Computed values

formula  symmetry  lab value  functional  formation enthalpy [eV/atom]
Sn8Co  P-62m, hexagonal  -  r²SCAN+rVV10  0.1
Ga7Cu8SbO16  C2/m, monoclinic  -  r²SCANh  -1.4
SnEr2I2  R-3m, rhombohedral  -  r²SCAN+rVV10  -1.3
Sn2Ba3As4  P2_1/c, monoclinic  -  r²SCAN+rVV10  -1.0
rock-salt yttrium monophosphide  -  formation enthalpy -73.7 kcal/mol, or -1.6 eV/atom (NaCl type)  DFT (r2SCAN)  -1.9
RhCr7Nd8O24  P-1, triclinic  -  r²SCAN+U  -3.1
La2BaF8  C2/m, monoclinic  -  PBE0  -4.3
ordered CaMg0.5Zn0.5  Fm-3m, cubic  -  DFT (r2SCAN)  -0.1
Ni6MgLa12  Im-3, cubic  -  r²SCAN+rVV10  -0.2
InAuHo  P-62m, hexagonal  -  DFT (r2SCAN)  -0.9
Zr7N8  P-1, triclinic  -  DFT (PBEsol)  -1.8
Zn16Cd15HgSe32  I-4m2, tetragonal  -  HSEsol  -0.8
ScSbS3  P2_1/m, monoclinic  -  r²SCAN+rVV10  -1.2
TiSc3O6  R-3, rhombohedral  -  DFT (r2SCAN)  -3.7
CuCsO  I4/mmm, tetragonal  -  r²SCAN+rVV10  -1.1
GeIrSe  P2_1, monoclinic  -  r²SCAN+rVV10  -0.5